[PBE+D3(BJ)] tetragonal LiOH (space group P4/nmm, No. 129), -2.4% uniaxial strain along [110], other dimensions held (remark: doubtful): lowest optical phonon frequency at Γ (imaginary shown as negative) = 260.8 cm⁻¹
[GGA-PBE] hexagonal ordered Rb₀.₅Na₁.₅O (space group P6/mmm, No. 191): lowest optical phonon frequency at Γ (imaginary shown as negative) = -65.48 cm⁻¹
[GGA-PBE] hexagonal TiAl (space group P-6m2, No. 187), +2% biaxial strain in the (0001) plane: lowest optical phonon frequency at Γ (imaginary shown as negative) = 181.8 cm⁻¹
[non-SCC DFTB+LJ (tight binding)] BN, 2D slab: lowest optical phonon frequency at Γ (imaginary shown as negative) = 707.6 cm⁻¹
[GGA-PBE] hexagonal TaSb (space group P6₃/mmc, No. 194): lowest optical phonon frequency at Γ (imaginary shown as negative) = 125.5 cm⁻¹
[GGA-PBEsol] TiO₂-II: lowest optical phonon frequency at Γ (imaginary shown as negative) = 147.0 cm⁻¹, average ε∞ = 7.511, direction-averaged n(0) = 2.741; vs experiment: TiO2 (anatase, I41/amd): refractive index 2.554 (at 589 nm); TiO2 (rutile, P42/mnm): electronic permittivity 7.37 (weighted mean over directions)
[GGA-PBE] cubic ordered Sc₀.₂₅Al₀.₇₅N (space group Pm-3m, No. 221), at 12 GPa: lowest optical phonon frequency at Γ (imaginary shown as negative) = 263.2 cm⁻¹, average ε∞ = 6.469, direction-averaged n(0) = 2.543, birefringence (ne − no) = 0.000
[PBE+D3(BJ)] hexagonal ordered W₀.₅Mo₀.₅S₂ (space group P-6m2, No. 187), -1% uniaxial strain along [1-100]: lowest optical phonon frequency at Γ (imaginary shown as negative) = 33.05 cm⁻¹, average ε∞ = 12.14, direction-averaged n(0) = 3.485